DFT results

At the r2SCAN+rVV10 level, the band of the antisymmetric C-H stretch of CH3 bonded to Si (24 modes per cell) on α-cristobalite SiO2(101) with 2.4 trimethylsilyl-capped oxygen atoms and 2.4 OH groups per nm² (1.6 nm² cell) (remark: such values missed their lab check in r2SCAN+rVV10; one of several forms of this termination) shows an intensity-weighted average harmonic wavenumber of 3103 cm-1, an anharmonic frequency (Morse estimate) of 2976 cm-1 and a harmonic freq. (deuterated, H → D) of 2294 cm-1.
At the r2SCAN+rVV10 level, the band of the Si-H stretch of SiH bonded to three Si (one mode per cell) at the reacting site after the step SiH4(g) → SiH3* + H* (at neighbouring atoms of two dimers in one row (bare Si and bare Ge)) on clean Si(001)-(2×1) surface (2.4 nm² cell) (remark: the product may have lower forms) shows a ν̃_harm of 2148 cm-1, an anharmonic frequency (Morse estimate) of 2066 cm-1 and a harmonic freq. (deuterated, H → D) of 1545 cm-1.